Calculations on F diffusion along the Σ5 (001) twist grain boundary in fcc Ir with RPBE (remark: the same calculation in r2SCAN missed its lab check) yield an activation energy including any defect formation (along [310]) of 1.97 eV, an activation energy including any defect formation (along [-130]) of 1.98 eV, an activation energy in the easiest direction minus the bulk's of -0.84 eV and an activation energy in the easiest direction minus the bulk's, plus the segregation energy of -2.30 eV.